Calculated properties

TASK predicts that a neutral F interstitial in SrRhF6 (R-3m) (24-atom cell) has a near-Fermi-level density of states (DOS, window half-width ≈ 0.4 eV) of 0.278 states/eV per atom, a spin polarization near the Fermi level of -80.33 %, a total magnetization of the cell of 2 μB and a largest local magnetic moment (spin contribution) of 0.749 μB.
SCAN+rVV10 gives Mg4Pd2Ag3 (P-3m1) a near-Fermi-level density of states (DOS, window half-width ≈ 0.4 eV) of 0.334 states/eV per atom.
rev-vdW-DF2 predicts that a neutral Mo vacancy defect in Ta2Mo (I4/mmm) (cell size N_atoms = 27) has a near-Fermi-level density of states (DOS, window half-width ≈ 0.4 eV) of 0.897 states/eV per atom.
r²SCAN+rVV10 predicts that CrIr2Rh (I-4m2) has a near-Fermi-level density of states (DOS, window half-width ≈ 0.4 eV) of 0.908 states/eV per atom, a spin polarization near the Fermi level of 17.17 % and a largest local magnetic moment (spin contribution) of 2.304 μB.
PBEsol predicts that LaY5C3Se3 (Cm) has a near-Fermi-level density of states (DOS, window half-width ≈ 0.4 eV) of 0.227 states/eV per atom, a Voigt–Reuss–Hill shear modulus of 64.56 GPa, a Hill Young's modulus EH of 159.3 GPa, a highest Γ-point phonon frequency of the simulation cell of 436.6 cm^-1, an E_mix (ref. Y2CSe and La2CSe, both R-3m) of 17.05 meV atom⁻¹ and a Poisson's ratio νH in the Hill approximation of 0.234.
OFR2 predicts that PbNbO3 (Pm-3m) has a near-Fermi-level density of states (DOS, window half-width ≈ 0.4 eV) of 0.404 states/eV per atom.
vdW-DF-cx gives a Cu atom occupying an Au lattice site (next to 11 Au and 1 Ir) in IrAu8 (I4/mmm) (dopant: Cu, 4.17%) a near-Fermi-level density of states (DOS, window half-width ≈ 0.4 eV) of 0.563 states/eV per atom.
HSE06 predicts that neutral interstitial Ir in Ba2Ir3O8 (C2/m) (cell size N_atoms = 26) (remark: doubtful: the average over energy may be far from the value at the Fermi level itself, and can even change the other way) has a near-Fermi-level density of states (DOS, window half-width ≈ 0.4 eV) of 0.232 states/eV per atom.
r²SCAN+D3(BJ)-ATM gives Ge substituting for Cu (site 1 of 2) in Cu3AsS4 (I-42m) (1 in 12) a near-Fermi-level density of states (DOS, window half-width ≈ 0.4 eV) of 0.268 states/eV per atom.
v2-sregTM predicts that a Ga atom occupying a Sn lattice site in PdAu2Sn3 (R-3c) (dopant: Ga, 16.7%) has a near-Fermi-level density of states (DOS, window half-width ≈ 0.4 eV) of 0.366 states/eV per atom.
r2SCAN predicts that a neutral Au antisite on the Pd site in PdAuIn4 (P4/mmm) (cell size N_atoms = 24) has a near-Fermi-level density of states (DOS, window half-width ≈ 0.4 eV) of 0.338 states/eV per atom.
LDA predicts that Zr2Pt3NiSi4 (P-4m2) has a near-Fermi-level density of states (DOS, window half-width ≈ 0.4 eV) of 0.408 states/eV per atom.